zincblende cadmium(II) sulfide, -1.2% (001) biaxial strain; Stillinger-Weber (force field); strain energy 2.734 meV atom⁻¹; half-trace of the in-plane stress tensor (compression negative) -1.494 GPa
quartz (silicon dioxide) (space group #152), +1% (0001) biaxial strain; GGA-PBE; strain energy 0.545 meV atom⁻¹; half-trace of the in-plane stress tensor (compression negative) 0.793 GPa
zincite (zinc(II) oxide), +3.6% (0001) biaxial strain; PET-MAD-S 1.6 (machine-learned potential); strain energy 20.04 meV atom⁻¹; half-trace of the in-plane stress tensor (compression negative) 7.228 GPa
NaAlSi (space group #129), +2% (001) biaxial strain; GGA-PBEsol; strain energy 5.194 meV atom⁻¹; half-trace of the in-plane stress tensor (compression negative) 1.965 GPa